crystal & space group & case & functional & remark & E_surf [J m-2] \\
\hline
NiTeO4 & P21/c, monoclinic & (010) face & r2SCAN+U & - & 1.16 \\
Ba5SbI4 & I4/m, tetragonal & (001) face & r²SCAN & - & 0.25 \\
Ti3W & P21/m & (10-2) surface & r²SCAN & - & 2.00 \\
pyrochlore Cd2Ru2O7 & - & (111) face & r²SCAN & may be polar & 1.23 \\
HfFeAl & Cmcm & (110) surface & r²SCAN & - & 2.26 \\
Zr5O2N & C2/c, monoclinic & (311) face & r²SCAN & - & 1.71 \\
LaPd3Se4 & Pm-3n, cubic & (221) face & r²SCAN & - & 0.73 \\
Nd3GdAl4O12 & Pm & (001) surface & r²SCAN & - & 1.81 \\
Ti6InBi & Pm-3, cubic & (211) face & r²SCAN & - & 1.60 \\
Er2Be2SiO7 & P-421m & (111) surface & r²SCAN & may be polar & 1.71 \\
kappa-phase Zr9Mo4O3 & - & (11-20) face & r²SCAN & - & 2.01 \\
Sc2GaSn3 & I41/amd, tetragonal & (116) face & r²SCAN & - & 0.87 \\
KPb4S5 & I4/m, tetragonal & (100) face & r2SCAN+rVV10 & - & 0.36 \\
Th2Zn2Te & R-3m, rhombohedral & (01-12) face & r2SCAN+rVV10 & - & 1.35 \\
Li2MgZrO4 & I-4m2, tetragonal & (100) face & r²SCAN & - & 1.03 \\
HoNiCu4 & Cmmm & (041) surface, no spin & r²SCAN & - & 1.70 \\
Cs2HfTe3 & C2/c & (110) surface & r²SCAN & - & 0.19 \\
Hg2Cd2TeSe3 & C2, monoclinic & (11-1) face & r2SCAN+rVV10 & - & 0.35 \\
Ga2BAs3O12 & P63/m, hexagonal & (0001) face & r²SCAN & - & 0.67 \\
NaNiIO6 & P312, trigonal & (2-1-11) face, no spin & r2SCAN+U & may be polar & 1.06 \\
MgIn5O8 & F-43m, cubic & (111) face & r²SCAN & - & 0.76 \\
CuMn2S4 & Fd-3m, cubic & (111) face & r²SCAN & - & 0.63 \\
CaMnPF & P4/nmm, tetragonal & (102) face & r²SCAN & - & 0.77 \\
As2Se5 & Fdd2, orthorhombic & (001) face & r2SCAN+rVV10 & may be polar & 0.36 \\
Al17O21N3 & P1 & (101) surface & r²SCAN & - & 2.06 \\
Ba4ZrRu3O12 & R-3m, rhombohedral & (02-21) face & r²SCAN & may be polar & 1.20 \\
LaFe2Al10 & Cmcm, orthorhombic & (001) face & r²SCAN & - & 1.22 \\
BeGeN2 & Pna21, orthorhombic & (010) face & r²SCAN & - & 2.13 \\
K2SO3 & P-3m1, trigonal & (0001) face & r2SCAN+rVV10 & may be polar & 0.74 \\
NbSiO4 & I41/amd, tetragonal & (310) face & r²SCAN & - & 1.04 \\
LaMg5Ga2 & Immm & (010) surface & r²SCAN & - & 0.83 \\
Th2In & I4/mcm & (321) surface & r²SCAN & - & 1.22 \\